DFT results

| Formula | Case | Functional | Remark | Change in standard Gibbs free energy at 25 °C [kJ mol⁻¹] |
|---|---|---|---|---|
| aqueous conversion of [Cu(C5H7NO4)(H2O)]⁻ (distorted T-shaped, singlet, ligand bound by 1 amine N and 1 carboxyl O) to [Cu(C5H7NO4)(H2O)2]⁻ (T-shaped, singlet, ligand bound by 1 amine N) | balanced by liquid water; ligand, in any protonation state: L-glutamate | LC-ωPBE-D3(BJ)/SMD//B3LYP-D4 with no outer waters | not checked against measurements | 12.7 |
| aqueous conversion of [Ti(C2O4)2(OH)2]²⁻ (distorted octahedral, singlet, ligand bound by 4 carboxyl O) to [TiO(C2O4)2]²⁻ (square pyramidal, singlet, ligand bound by 4 carboxyl O) | balanced by liquid water; ligand, in any protonation state: oxalate | PBE0-D3(BJ)/SMD//B3LYP-D4 with no outer waters | not checked against measurements | 10.1 |
| the aqueous conversion of [Cu(C3H4N2)2(H2O)4]²⁺ (octahedral, doublet, ligand bound by 2 ring N, protonated at ring N ×2) to [Cu(C3H4N2)2(H2O)3]²⁺ (square pyramidal, doublet, ligand bound by 2 ring N, protonated at ring N ×2) | balanced by liquid water; ligand, in any protonation state: pyrazole | r2SCAN-D4/SMD//B3LYP-D4 with no outer waters | not checked against measurements | 1.2 |
| the aqueous conversion of [Ag(C2H7NO)(H2O)]⁺ (distorted T-shaped, singlet, ligand bound by 1 alcohol OH and 1 amine N, protonated at coordinated alcohol O) to [Ag(C2H7NO)(H2O)]⁺ (linear, singlet, ligand bound by 1 amine N, protonated at alcohol O) | ligand, in any protonation state: ethanolamine | LC-ωPBE-D3(BJ)/SMD//B3LYP-D4 with no outer waters | not checked against measurements | 2.0 |
| the aqueous conversion of [Ga(C3H5NO2S)(H2O)3]⁺ (octahedral, singlet, ligand bound by 1 amine N, 1 carboxyl O and 1 thiol S) to [Ga(C3H6NO2S)(OH)(H2O)3]⁺ (octahedral, singlet, ligand bound by 1 amine N and 1 carboxyl O, protonated at thiol S) | balanced by liquid water; ligand, in any protonation state: L-cysteinate | r2SCAN-D4/SMD//B3LYP-D4 with no outer waters | not checked against measurements | 6.5 |
| aqueous conversion of [NbO(OH)3(H2O)2] (distorted octahedral, singlet) to [NbO(OH)3] (tetrahedral, singlet) | any H2O consumed or released counted as liquid water | r2SCAN-D4/SMD//B3LYP-D4 with no outer waters | not checked against measurements | 1.2 |
| aqueous conversion of [Zn(C4H5NO4)(H2O)3] (octahedral, singlet, ligand bound by 1 amine N and 2 carboxyl O) to [Zn(C4H5NO4)(H2O)4] (octahedral, singlet, ligand bound by 1 amine N and 1 carboxyl O) | balanced by liquid water; ligand, in any protonation state: L-aspartate | r2SCAN-D4/SMD//B3LYP-D4 with no outer waters | not checked against measurements | 14.5 |
| the aqueous conversion of [GeF4(OH)(H2O)]⁻ (octahedral, singlet) to [GeF4(OH)]⁻ (trigonal bipyramidal, singlet) | balanced by liquid water | r2SCAN-D4/SMD//B3LYP-D4 with no outer waters | not checked against measurements | -0.9 |
| the aqueous conversion of [Ti(C2H7O7P2)(OH)(H2O)3]²⁺ (octahedral, singlet, ligand bound by 2 phosphoryl O, protonated at alcohol O and phosphoryl O ×3) to [Ti(C2H6O7P2)(H2O)5]²⁺ (pentagonal bipyramidal, singlet, ligand bound by 2 phosphoryl O, protonated at alcohol O and phosphoryl O ×2) | balanced by liquid water; ligand, in any protonation state: 1-hydroxyethane-1,1-diphosphonate | PBE0-D3(BJ)/SMD//B3LYP-D4 with no outer waters | not checked against measurements | 47.4 |
| aqueous conversion of [Co(C2H7NO)(OH)(H2O)3]⁺ (octahedral, quartet, ligand bound by 1 alcohol OH and 1 amine N, protonated at coordinated alcohol O) to [Co(C2H7NO)(OH)(H2O)4]⁺ (octahedral, quartet, ligand bound by 1 amine N, protonated at alcohol O) | balanced by liquid water; ligand, in any protonation state: ethanolamine | ωB97M-V/SMD//B3LYP-D4 with no outer waters | not checked against measurements | 9.4 |
| aqueous conversion of [Fe(C6H6O7)(H2O)4]⁺ (octahedral, sextet, ligand bound by 1 alcohol O and 1 carboxyl O, protonated at carboxyl O ×2) to [Fe(C6H7O7)(OH)(H2O)4]⁺ (octahedral, sextet, ligand bound by 1 carboxyl O, protonated at alcohol O and carboxyl O ×2) | balanced by liquid water; ligand, in any protonation state: citrate | r2SCAN-D4/SMD//B3LYP-D4 with no outer waters | not checked against measurements | 22.8 |
| aqueous conversion of [Si(C2H2O3)(OH)2(H2O)] (trigonal bipyramidal, singlet, ligand bound by 1 alcohol O and 1 carboxyl O) to [Si(C2H3O3)(OH)3] (tetrahedral, singlet, ligand bound by 1 alcohol O, protonated at carboxyl O) | balanced by liquid water; ligand, in any protonation state: glycolate | ωB97M-V/SMD//B3LYP-D4 with 12 explicit outer waters and a learned potential's vibrations | not checked against measurements; unsure by about 10 kJ/mol | 7.0 |
| aqueous conversion of [Fe(NO3)3(H2O)2] (pentagonal bipyramidal, sextet, ligand bound by 5 O) to [Fe(NO3)3(H2O)3] (pentagonal bipyramidal, sextet, ligand bound by 4 O) | balanced by liquid water; ligand, in any protonation state: nitrate | ωB97M-V/SMD//B3LYP-D4 with 12 explicit outer waters and a learned potential's vibrations | not checked against measurements; unsure by about 10 kJ/mol | 4.0 |
| aqueous conversion of [Hf(NH3)(OH)2(H2O)5]²⁺ (dodecahedral, singlet) to [Hf(NH3)(OH)2(H2O)4]²⁺ (pentagonal bipyramidal, singlet) | any H2O consumed or released counted as liquid water | r2SCAN-D4/SMD//B3LYP-D4 with no outer waters | not checked against measurements | -13.9 |
| the aqueous conversion of [Cu(CH3O3S)(H2O)3] (roughly tetrahedral, singlet, ligand bound by 1 sulfuryl O) to [Cu(CH3O3S)(H2O)] (linear, singlet, ligand bound by 1 sulfuryl O) | balanced by liquid water; ligand, in any protonation state: methanesulfonate | LC-ωPBE-D3(BJ)/SMD//B3LYP-D4 with no outer waters | not checked against measurements | -18.0 |
| aqueous conversion of [Ta(C6H4O2)2(OH)(H2O)2] (pentagonal bipyramidal, singlet, ligand bound by 4 phenolic O) to [Ta(C6H4O2)2(OH)(H2O)] (octahedral, singlet, ligand bound by 4 phenolic O) | balanced by liquid water; ligand, in any protonation state: catecholate | ωB97M-V/SMD//B3LYP-D4 with 12 explicit outer waters and a learned potential's vibrations | not checked against measurements; unsure by about 10 kJ/mol | 6.0 |